Computed values

| formula | symmetry | case | method | remark | result |
|---|---|---|---|---|---|
| SiBr<sub>3</sub>I adsorbate on Mo<sub>3</sub>Si(110), Si-terminated | - | - | rev-vdW-DF2 | this method missed its lab check | binding energy to the surface (negative if bound) -0.90 eV; ΔE<sub>f</sub> [HBr(g)/SiH<sub>4</sub>(g)/HI(g)/H<sub>2</sub>(g) reference] -3.80 eV |
| the second transition state in the aqueous cleavage of the Si-O bond of Si(OSiH3)3-OH (a cluster model of SiO2) by H2O2 (keeping its O-O bond) | - | 3 further explicit waters, etchant at 1 mol/L, associative path; at this point: Si-O breaks | B3LYP-D4/C-PCM | - | Si–O distance to the leaving group 2.236 Å; abs(ν<sub>imag</sub>) 110 cm⁻¹ |
| reaction 4/3 Al(C2H5)3(g) + NiCp(NO)(g) → NiAl(s) + 1/3 AlCp(g) + 2/3 CpH(g) + 4 C2H4(g) + 5/3 H2(g) + NO(g) | - | - | rev-vdW-DF2 | this method missed its lab check, putting depositions too far uphill | E<sub>elec</sub>(products) − E<sub>elec</sub>(reactants) 3.49 eV; reaction free energy ΔG(T = 200 °C, p<sub>i</sub> = 1 bar for each gas) -0.47 eV; reaction free energy ΔG(T = 300 °C, p<sub>i</sub> = 1 bar for each gas) -1.17 eV; reaction free energy ΔG(T = 400 °C, p<sub>i</sub> = 1 bar for each gas) -1.87 eV |
| SiN adsorbate on NiSi<sub>2</sub>(111), Si-terminated | - | - | r2SCAN+rVV10//rev-vdW-DF2 | the same calculation in rev-vdW-DF2 missed its lab check | E<sub>form</sub> (ref. NH<sub>3</sub>(g), SiH<sub>4</sub>(g), H<sub>2</sub>(g)) 0.75 eV |
| amorphous Ta<sub>2</sub>O<sub>5</sub> with 4.7 OH/nm² | - | reaction O-H* + MoO2Cl2 → O-MoO2Cl* + HCl at a full inhibitor layer of butanethiol (bound by BuSH + OH* → C4H9S* + H2O; 3.1 per nm²), less one molecule per cell,, 1.27 nm² cell | HSE06-D3(BJ)//r2SCAN+rVV10 | not checked against measurements; one patch of a glass that a learned potential made; the separated products may be too high; the slab has a lower form | overall reaction energy, separated reactants to separated products -0.55 eV |
| (2×2)-O_fcc/Ir(111) at θ_O = 0.25 | - | Cl atom (in Cl4Ta; bonded to Ta, and to Ir of the surface; Cl-Ta 2.79 Å, Cl-surface Ir 2.37 Å) of reacted TaCl5 (split into Cl4Ta (on Ir and O) and Cl (on Ir)), coverage 0.98 per nm² | PBEsol ΔSCF on r2SCAN+rVV10 geometries | not checked against measurements; other products may be lower | Cl 2p3/2 CLS w.r.t. site-averaged Ta-bound Cl in TaCl<sub>5</sub>(g) (adsorbate-free surface WF added) -2.50 eV |
| aqueous cleavage of the Si-Si bond of Si(SiH3)(PH2)(OH)-SiH3 (a cluster model of silicon with phosphorus) by OH⁻ | - | 3 further explicit waters, etchant at 1 mol/L, associative path | r2SCAN-D4/SMD//B3LYP-D4 | this method missed its lab check | largest free energy barrier at 25 °C measured from the reactants or any preceding minimum 61.7 kJ/mol; lg(k/s⁻¹) per bond from Eyring theory at 25 °C and c(etchant) = 1 mol/L 2.0 |
| a-InGaZnO<sub>4</sub> (cooled at 270 K/ps) with interstitial H | - | - | HSE | a learned potential made the glass; not checked against measurements | standard deviation over sites of the lowest single-hop barrier for proton transfer to another O, charge +1 0.29 eV |
| a-Al<sub>2</sub>O<sub>3</sub>-coated a-In<sub>3</sub>GaZn<sub>2</sub>O<sub>8</sub> | - | Sn on In's site with added H (charge +2; 7.1 Å into the amorphous In3GaZn2O8 from the interface; nearest its centre are O at 1.1 Å, H at 1.5 Å and Sn at 1.5 Å) in a stack | PBEsol on HSE06 geometries | atoms' shifts narrowly missed their lab check; one small model of the interface | defect-induced initial-state In 3d binding-energy shift for one atom 2.7 Å from the defect center (higher-valued of 2 site types at that distance) 0.78 eV; initial-state O 1s XPS shift produced by the defect at a single atomic site 2.9 Å from its center 0.46 eV; initial-state In 3d XPS shift produced by the defect at a single atomic site 2.9 Å from its center 0.48 eV; initial-state O 1s XPS shift produced by the defect at a single atomic site 3.0 Å from its center 0.66 eV; initial-state Zn 2p XPS shift produced by the defect at a single atomic site 3.3 Å from its center 0.53 eV; initial-state O 1s XPS shift produced by the defect at a single atomic site 3.3 Å from its center 0.51 eV |
| InSb | F-43m | Mn_In at the (111) intrinsic stacking fault, charge -1 | PBEsol on r2SCAN geometries | not checked against measurements | dopant segregation energy at the site closest to the fault plane, taken from the side of the polar fault with the lower dopant energy, negative values meaning segregation is favored 0.006 eV; minimum segregation energy over sites near the planar fault, for the side of the polar fault on which the defect has the lower energy, negative if bound to the fault -0.006 eV |
| the gas-phase ion-pair formation e⁻ + Mo(NtBu) → Mo⁻ + NtBu⁺ (rearranged) + e⁻ | - | - | PBE0-D3(BJ)//ωB97X-D3(BJ) | not checked against measurements; a ground state's spin is unsure | thermodynamic energy threshold E<sub>thr</sub> at 0 K 8.54 eV |
| isolated system of one neutral carbon atom and one neutral cesium atom | - | lowest electronic state found | scalar-relativistic r2SCAN | - | ε<sub>HOMO</sub>(R = 0.15 Å) -2.43 eV; ε<sub>HOMO</sub>(R = 0.2 Å) -2.49 eV; ε<sub>HOMO</sub>(R = 0.25 Å) -2.58 eV; ε<sub>HOMO</sub>(R = 0.3 Å) -2.79 eV; ε<sub>HOMO</sub>(R = 0.35 Å) -3.19 eV; ε<sub>HOMO</sub>(R = 0.4 Å) -3.34 eV |
| gaseous In(O2CH)3 | - | name: tris(formato)indium | ωB97X-D3(BJ) | - | In partial atomic charge (Hirshfeld) 0.77 e; Hirshfeld charge on each formato ligand -0.26 e |
| a-Si<sub>3</sub>N<sub>4</sub> surface bearing 4.3 NH<sub>2</sub> groups and 4.3 NH groups per nm² | - | reaction N-H* + WCl5 → N-WCl4* + HCl at a full inhibitor layer of acetylacetone (enol) (bound by Hacac + NH2* → C5H7O2* + NH3; 3.4 per nm²), less one molecule per cell,, 1.16 nm² cell | r2SCAN+rVV10 | not checked against measurements; from a constrained structure, not a true saddle; its edge-sharing tetrahedra may be unusually reactive; one patch of a glass that a learned potential made; the slab has a lower form; the true top may be higher | transition-state energy relative to the separated reactants 0.29 eV; activation energy from the adsorbed state 2.00 eV; inhibitor-induced shift in transition-state energy (inhibited minus uninhibited surface, each at its best site) 1.73 eV |
| interstitial oxygen in amorphous indium zinc oxide (In:Zn = 1:3) | - | at a site where it rests at charge 0 as a peroxide ion, with O bonded to Zn at 1.95 Å, In at 2.21 Å, and O bonded to Zn at 1.95 Å, Zn at 2.06 Å | DD-PBE0 | a learned potential made the glass; not checked against measurements, and a related check on crystals missed; a single hole may be bound too weakly; one site in one model; includes a lasting rearrangement of the glass | (-/0) level's depth below the conduction band minimum -0.18 eV; (2-/-) level's depth below the conduction band minimum 1.45 eV; (-/0) level relative to the valence band maximum 2.96 eV; (2-/-) level relative to the valence band maximum 1.32 eV |
| the gas-phase oxidative addition RhCp + CH3OH → RhH(CH3O)Cp | - | - | ωB97M-V//ωB97X-D3(BJ) | this method missed its lab check on activation energies | transition-state enthalpy relative to the separated reactants at 298 K for the triplet pathway 49.9 kJ/mol |
| Al–Br bond cleavage in adsorbed AlBr on W(110), leaving Al* and Br* | - | - | harmonic transition-state theory on r2SCAN+rVV10//rev-vdW-DF2 | the same calculation in rev-vdW-DF2 missed its lab check on barriers; an earlier saddle may be higher | log10 of the forward rate constant in s⁻¹ at 200 °C 9.5; log10 of the forward rate constant in s⁻¹ at 300 °C 10.0; log10 of the forward rate constant in s⁻¹ at 400 °C 10.3; log10 of the reverse rate constant in s⁻¹ at 300 °C, per site at unit coverages 6.9; log10 of the reactive sticking probability at 300 °C 0.0 |
| the gas-phase dissociation MgCl(SMe) → Mg(SMe) + Cl | - | - | ωB97M-V//ωB97X-D3(BJ) | not checked against measurements | dissociation energy at 0 K 4.84 eV |
| electron-impact fragmentation of CCl<sub>3</sub>I gas into the cation CCl<sub>2</sub>I⁺ and the atomic anion Cl⁻ | - | - | r2SCAN-D4//ωB97X-D3(BJ) | not checked against measurements | thermodynamic energy threshold E<sub>thr</sub> at 0 K 6.89 eV |
| CH3CH(CH3)NCHCHNC(CH2)CH3 adsorbed on Ni/Si-terminated NiSi(111) | - | - | rev-vdW-DF2 | - | zero-point energy change on adsorption (ΔZPE) 0.07 eV; total net Bader charge summed over the adsorbate atoms -2.39 e; adsorption-induced work function shift Δφ for a surface area of 1.54 nm² per adsorbate -0.83 eV; ω<sub>max</sub> of the adsorbate (harmonic) 3115 cm⁻¹ |
| interstitial H near the interface of Hf0.5Zr0.5O2/SiO2 on Si(001) | - | 1.0 Å into the Si from interface 1, the upper (001) face of Si against SiO2, bonded to 2 Si at charge +1, bonded to 1 Si at charge -1 | HSE | one site in one model; not converged with the cell's size; its depth differs with its charge; this method missed its lab check; includes rebonding | ΔQ (+1/-1) 16.7 amu^½ Å |
| ferroelectric Pca2_1 Hf<sub>0.5</sub>Zr<sub>0.5</sub>O<sub>2</sub>(111) film sandwiched between Ru(0001) electrodes under short-circuit conditions | - | 6 cation planes thick, ordered alloy, hcp Ru strained to fit the film, abrupt single-domain model, polarization counted from cubic fluorite, with Nb in place of all the outermost cations and 1/2 O added for each outermost cation at its top interface, polarized away from the top interface | r2SCAN+rVV10 | not checked against measurements | top-interface n-type SBH change from its stoichiometric value -0.44 eV |
| Ni substituting for one Si atom at a depth of 0.4 Å in Si-terminated TaSi<sub>2</sub>(10-12) | - | - | r2SCAN+rVV10 on rescaled rev-vdW-DF2 geometries | the same calculation in rev-vdW-DF2 missed its lab check on pure metals | substitution energy relative to bulk Si and ferromagnetic bulk Ni 1.31 eV; ΔE<sub>seg</sub> (this site minus the equivalent site at 4.2 Å depth) 0.15 eV |
| amorphous SiO<sub>2</sub> with 4.1 Si-CH<sub>3</sub> groups/nm² | - | surface Si atom (bonded to 3 O, and to O of the adsorbate; 2.1 Å below the adsorbate-free surface's top heavy atom) beside reacted CO2 (turned into C2H3O2 (with CH3 from the slab, on Si)), coverage 0.69 per nm² | r2SCAN+rVV10 | one small patch, and a learned potential made the glass; other products may be lower | Si-O bond length (min) 1.59 Å; Si-O bond length (max) 1.64 Å; distance from surface Si to the bonded O atom of the adsorbate 1.65 Å |